DFT results

Nb2Ta2CN3 (Pm) by r2SCAN => formation energy per atom -1.10 eV/atom
FePt5 (Cmmm) by r2SCAN => volume 14.9 Å³ per atom
1T-platinum(IV) selenide (P-3m1, #164), [11-20] axis strained uniaxially by +1% by MS1 => density of states N(E) averaged over approximately EF ± 0.2 eV 0.145 states/eV per atom
Ga3PAsBi (Imm2, #44) by PET-OMAD-S (machine-learned potential) => VRH shear modulus G 28.09 GPa, VRH-averaged elastic modulus E 72.40 GPa, polycrystalline Poisson's ratio ν (Hill average) 0.289, longitudinal wave velocity of the polycrystalline aggregate 3.990 km s⁻¹, transverse acoustic velocity vT in polycrystalline form 2.175 km s⁻¹, Debye temperature ΘD from the average sound velocity 248.9 K
Ba3SiO (Imma, #74) by PBEsol => volume 29.5 Å³ per atom
NiMoAlTi (Cmm2, #35) by HISS => density of states N(E) averaged over approximately EF ± 0.4 eV 0.531 states/eV per atom
hexagonal-diamond germanium (P63/mmc, #194) by LDA => softest optical mode frequency at q = 0 (negative if unstable) 47.55 cm^-1
Zn3PI3 (Pm), -1.2% uniaxial strain along [100] by PBEsol => softest optical mode frequency at q = 0 (negative if unstable) 35.21 cm^-1, mean high-frequency relative permittivity 6.190, orientationally averaged refractive index in the long-wavelength limit 2.488
Ga3AlP2Sb2 (C2, #5) by AK13 => conduction-band effective mass 0.21 m0
AlLaGe2 (P-3m1, #164) by PBEsol => calculated band gap 0.00 eV
Cr2MnMo3V6 (Cmmm, #65), [010] axis strained uniaxially by +1.2% by HSE06 => density of states N(E) averaged over approximately EF ± 0.4 eV 0.584 states/eV per atom
ordered HgSe0.8Te0.2 (R-3m, #166) by LDA (remark: doubtful) => density of states N(E) averaged over approximately EF ± 0.2 eV 0.460 states/eV per atom